First-principles data

Calculations on an Ag interstitial in ordered GeSe0.25S0.75 (#2) (chemically ordered alloy) with DD-RSH-CAM (remark: a lower state may be missing; this method missed its lab check) yield a highest stable charge q of 1 e and a lowest value of q among the stable charge states of -1 e.
With r²SCAN, we obtain for dissolved Ta in NbAl3 (I4/mmm) (rich limits set by the pure elements or spontaneous vacancies, ignoring other compounds) (remark: this method missed its lab check; this route is in doubt) an activation energy for Al-vacancy-mediated diffusion at equilibrium under Nb-rich conditions, referenced to the most stable site of 3.05 eV and an activation energy for Al-vacancy-mediated diffusion at equilibrium under Al-rich conditions, referenced to the most stable site of 6.26 eV.
Calculations on a Si atom (bonded to 3 Cl and Si) of intact adsorbed Si2Cl6 on β-Si3N4(0001) with 6.0 OH and 6.0 NH per nm² (coverage 0.67 per nm²) with HSE06 ΔSCF on r2SCAN+rVV10 geometries (remark: not checked against measurements; the surface is metastable, as it has a lower form; partly dissociated, with a bond stretched by over 18%; a bond of the surface opens) yield a ΔBE(Si 2p3/2) vs. Si bonded to 3 Cl and Si in Si2Cl6(g) of -1.09 eV.
Calculations on substitutional Ga on the Ru site in amorphous Ru50Ti50 (mean of the per-site values) with PBEsol on r2SCAN geometries (remark: not checked against measurements; a learned potential made the glass) yield a ΔE_sub, reference: bulk Ga, bulk Ru of -0.51 eV.
With PBEsol ΔSCF on r2SCAN+rVV10 geometries, we obtain for a surface Ti atom (bonded to 9 Ti, and to O of the adsorbate; level with the adsorbate-free surface's top heavy atom) beside reacted iPrOH (split into C3H7O (on Ti) and H (on Ti)) on bare Ti(0001) slab (surface concentration Γ = 0.84 nm⁻²) (remark: its lab check passed, but had no case like this; other products may be lower) a Ti 2p3/2 BE (vs. EF, one-point calibration to experiment) of 453.82 eV and a ΔEB(Ti 2p3/2) relative to the substrate line of 0.09 eV.
Calculations on a Ga atom (with a share of the trapped electrons; neighbours O at 1.87, 1.96 and 1.98 Å; nearest metal Ga at 2.68 Å; 1.61 Å from the defect) at an O vacancy (charge 0; the missing O was bonded to 3 Ga; nearest metals Ga at 1.6 Å, Ga at 1.8 Å, Ga at 2.1 Å, Ga at 3.1 Å and Ga at 3.3 Å) in amorphous form of Ga2O3 with LAK ΔSCF on r2SCAN geometries (remark: not checked against measurements; a learned potential made the glass) yield a Ga 2p binding energy relative to the average for gallium in the defect-free film of -0.87 eV.
Calculations on an O atom (bonded to 2 Ga; 3.19 Å from the defect) at interstitial H (charge -1; as a hydroxyl; nearest metals Ga at 2.3 Å, Ga at 2.5 Å, Ga at 2.6 Å, Ga at 2.7 Å and Ga at 2.7 Å) in amorphous indium gallium oxide with an atomic In:Ga ratio of 1:5 with r²SCAN (remark: such values missed their lab check; a learned potential made the glass; metals trap two of the electrons, and in HSE06 such forms are almost never as stable as charge +1; includes a lasting rearrangement of the glass) yield a ¹⁷O C_Q of 5.79 MHz and an electric field gradient asymmetry parameter of 0.79.
With PBEsol, we obtain for Co (P63/mmc) (in biaxial tension in (10-10), equal strains in the plane, free along its normal) (remark: not checked against measurements; the functionals may not fail in the same way; in PBEsol an instability sets in before the peak) a theoretical biaxial strength at the first true-stress peak of 25.2 GPa, a biaxial engineering strain ε_peak corresponding to the peak stress of 12 % and a ratio of theoretical strength to biaxial modulus (σth/M) of 0.056.
Calculations on a Si–Y defect pair (Si_Zr–Y_Zr) in monoclinic ZrO2 (#14) (lowest-energy structure taken separately for each charge) with HSE06 (remark: not checked against measurements) yield an E_f(strained) − E_f(unstrained) for q = -1 at EF = E_VBM, hydrostatic ΔV/V0 = -1.5% of 193 meV, an E_f(strained) − E_f(unstrained) for q = -1 at EF = E_VBM, hydrostatic ΔV/V0 = +1.5% of -172 meV, a change in defect formation energy at -2% biaxial strain in the (001) plane for charge state -1, with the Fermi level at the VBM of -56 meV, a change in defect formation energy at +2% biaxial strain in the (001) plane for charge state -1, with the Fermi level at the VBM of -106 meV, a formation energy change ΔE_form at the VBM for defect charge -1 (uniaxial stress ∥ [100], -1% strain) of 51 meV and a formation energy change ΔE_form at the VBM for defect charge -1 (uniaxial stress ∥ [100], +1% strain) of -49 meV.
Calculations on sphalerite-structure AlN:(Sr,Zr) with 12.5 at.% Sr and 12.5 at.% Zr relative to all cations (fully relaxed Al36Sr6Zr6N48 supercell, one special quasi-random structure) with HSE06 on r2SCAN+rVV10 geometries (remark: not checked against measurements) yield a relative energy with respect to the wurtzite phase of 80.8 meV per formula unit.
Calculations on the gas-phase protolysis Ru(MeCp)2 + HI → Ru(MeCp)I + MeCpH (MeCpH: 1-methylcyclopentadiene) with transition-state theory with Eckart tunneling on PBE0-D3(BJ)//ωB97X-D3(BJ) (remark: the same calculation in ωB97M-V missed its lab check on rates) yield a log10 rate constant (cm3 molecule-1 s-1, 100 °C, high-P limit) of -28.9, a log10 rate constant (cm3 molecule-1 s-1, 200 °C, high-P limit) of -24.3, a log10 rate constant (cm3 molecule-1 s-1, 300 °C, high-P limit) of -22.2 and a log10 rate constant (cm3 molecule-1 s-1, 400 °C, high-P limit) of -20.8.
Calculations on the reaction La-O-H* + Zr(NMe2)4 → La-O-Zr(NMe2)3* + HNMe2 (next cycle's ligand exchange; following O-H* + LaCp3 → O-La(C5H5)2* + CpH and then O-La(C5H5)2* + H2O → O-La(C5H5)(OH)* + CpH and then O-La(C5H5)(OH)* + H2O → O-La(OH)2* + CpH; the grafted La is bonded to two O and two OH of the surface) on α-cristobalite SiO2(101) with 4.9 single silanols per nm² (1.63 nm² cell) with RPBE//r2SCAN+rVV10 (remark: not checked against measurements; the starting surface has a lower form) yield a reaction energy after byproduct desorption, relative to the separated reactants of -0.88 eV, an energy of the adsorbed products relative to the separated reactants, prior to desorption of -1.28 eV and a desorption energy E_des of the gaseous product of 0.40 eV.
Calculations on a Br atom (no bond to the surface; accepting 2 H bonds from O) of reacted HBr (split into Br (with no bond to the surface) and H (on O)) on Ge(100)-(2×1), with one OH and one H on each dimer, and every OH on the same side of the row (coverage 0.78 per nm²) with HSE06 ΔSCF on r2SCAN+rVV10 geometries (remark: not checked against measurements; other products may be lower) yield a Br 3d5/2 core-electron binding energy shift (ΔCEBE) relative to Br bound to H in an isolated HBr molecule of -4.97 eV.
Calculations on the ligand transfer F* + TiCl4 → Cl* + TiFCl3, which hands Cl to a top Ga atom (originally bonded to 5 F) on GaF3 in amorphous form (1.39 nm² supercell) with ωB97M-V//r2SCAN+rVV10 (remark: r2SCAN+rVV10 missed its lab check on barriers; a higher saddle may lie on the way; a lower path may exist; one site of one small amorphous model; the barrier may be largely the molecule's release from another site; the saddle may be that of another motion) yield a TS energy relative to separated reactants of -1.13 eV and a reverse barrier from the adsorbed products of 0.06 eV.
Calculations on Zr on La's site next to interstitial O in hexagonal La2O3 (P-3m1) (in its lowest form at each charge) with DD-r2SCAN (remark: the supercell may bias an open shell's anisotropy; not checked against measurements) yield a lowest diagonal component of the elastic dipole tensor in its principal axes, for charge state +2 and a Fermi level at the valence band edge (positive if it swells the crystal) of -1.7 eV, an intermediate principal value of the force dipole tensor (elastic dipole, positive for dilation of the crystal) in the +2 charge state, EF at the valence band top of 2.1 eV and a largest elastic dipole eigenvalue at charge +2, Fermi energy at the valence-band maximum (positive if the lattice expands) of 8.0 eV.
Calculations on a Si dangling bond back-bonded to three N atoms near the interface of Si3N4 on the polar faces of Al0.25Ga0.75N (1.0 Å into the amorphous Si3N4 from interface 2, the N face, (000-1), of Al0.25Ga0.75N against Si3N4, total charge 0, reaction: Si-H + HF → Si-F + H2) with RPBE + transition-state theory with a kT/h prefactor (remark: one path at one site in one model; not checked against measurements) yield a log10(kf/s⁻¹) with zero-point energy correction at 125 °C of -9.0, a log10(kf/s⁻¹) with zero-point energy correction at 400 °C of 0.2, a log10(k_reverse [s⁻¹]) at 125 °C, incl. ZPE of -5.6 and a log10(k_reverse [s⁻¹]) at 400 °C, incl. ZPE of 2.2.